{"compound": "SiO2 on Si(110)", "system": "Si atom (bonded to 3 O at 1.62 to 1.64 Å and 1 Si at 2.41 Å; 1.2 Å from the defect's centre; 4.0 Å into the amorphous SiO2 from the interface) at an O vacancy (charge 0; 3.4 Å into the amorphous SiO2 from the interface) in a stack", "method": "PBEsol ΔSCF on HSE06 geometries", "remark": "atoms' shifts narrowly missed their lab check; one small model of the interface; the frozen core made Si's shifts 12% too large in test molecules; includes this model's interface dipole", "Si 2p core-level binding-energy shift ΔEB from the average peak position inside the pristine silicon [eV]": 3.07, "silicon 2p chemical shift excluding final-state screening, referred to the average photoemission line inside the Si without the defect [eV]": 1.27, "Si 2p XPS shift, screening part (ref. average peak position inside defect-free silicon) [eV]": 1.80}